- SiH3 on acac-precovered Rh(111) (1.9 acac/nm²), 1.57 nm² cell, acac: acetylacetonate: rev-vdW-DF2 (remark: an adsorbed state may be short-lived) smallest bond length between Si of the adsorbate and Rh of the surface 2.27 angstrom, smallest bond length between H of the adsorbate and Rh of the surface 1.63 angstrom, max. Si-H bond length (adsorbate) 1.90 angstrom